| compound | theory | remark | adatom adsorption energy E_ads (gas-phase atom as zero, negative if bound) [eV] |
|---|---|---|---|
| a single Ru adatom on Ru(0001) under 3% of biaxial tension | DFT (PBEsol) | the same calculation in r2SCAN+rVV10 missed its lab check on metal adatoms | -6.558 |
| a single Mo adatom on Cu(110) under 3% of biaxial tension | r2SCAN+rVV10 | this method missed its lab check on metal adatoms; the adatom is metastable, as it's lower once it enters or rearranges the surface | -3.121 |